DFT results

[r2SCAN+rVV10] α-cristobalite SiO2(101) surface with 4.9 single silanol groups per nm², C atom (in C2H6Al; bonded to 3 H and C) of the adsorbed product of the step O-AlEt2* → O-AlHEt* + CH2=CH2 (earlier: AlEt3 monomer binds at O-H and loses Et as C2H6), at a coverage of 0.61/nm² (remark: the product may have lower forms): interatomic distance between bonded C and H atoms = 1.09 Å, bonded C–C distance = 1.54 Å, height along the surface normal, measured from the adsorbate-free slab's topmost heavy atom = 1.8 Å